* a single Ir adatom on monolayer WSe2: r2SCAN+rVV10 distance to the nearest Se atom (at the easiest hop's saddle) 2.24 Å, height above the clean surface's outermost atom (at the easiest hop's saddle) 1.88 Å, Bader charge (at the easiest hop's saddle) -0.12 e, magnitude of its Hirshfeld spin moment (at the easiest hop's saddle) 0.96 μB